## KGdTe2 (space group R-3m)
PBEsol results
enthalpy of formation: -1.40 eV per atom

## La4PTe2Se (space group P2/m)
MACE-MPA-0 (machine-learned potential) results
enthalpy of formation: -1.77 eV per atom

## MgHg2S3 (space group Cc)
HSE06 results
enthalpy of formation: -0.69 eV per atom

## Nb2Cr3Fe (space group R-3m)
MACE-MPA-0 (machine-learned potential) results
enthalpy of formation: -0.05 eV per atom

## Nb3Ru4Cu (space group I4/mmm)
PET-OMat-S (machine-learned potential) results
enthalpy of formation: -0.18 eV per atom

## InSiO3 (space group P-31m)
r2SCAN results
enthalpy of formation: -2.17 eV per atom

## CsTlCu2Br4 (space group I222)
HSE06 results
remark: doubtful: it relaxed to a cell whose proportions differ from the given one's by over 8%
enthalpy of formation: -1.01 eV per atom

## CaCo2Sn7 (space group I4/mmm)
r2SCAN results
enthalpy of formation: -0.08 eV per atom

## Mg2CdZnTe4 (space group Cm)
HSE06 results
remark: doubtful: it includes the strain energy of another functional's geometry
enthalpy of formation: -0.80 eV per atom

## MnFe2Co4Ni2 (space group P3m1)
r2SCAN results
remark: doubtful: it includes the strain energy of another functional's geometry
enthalpy of formation: 0.10 eV per atom

## InAlSe3 (space group Cmc2_1)
r2SCAN+rVV10 results
remark: doubtful: it includes the strain energy of another functional's geometry
enthalpy of formation: -0.84 eV per atom

## ScInTe2 (space group R-3m)
r2SCAN results
enthalpy of formation: -1.01 eV per atom

## PbZnSeTe (space group P2/m)
PET-OMat-S (machine-learned potential) results
enthalpy of formation: -0.34 eV per atom

## InGa3SbAs3 (space group P1)
PET-OMat-S (machine-learned potential) results
enthalpy of formation: -0.24 eV per atom

## V2Co (space group P-3m1)
r2SCAN results
remark: doubtful
enthalpy of formation: -0.10 eV per atom

## Li4HfS4 (space group I-42m)
HSE06 results
enthalpy of formation: -1.47 eV per atom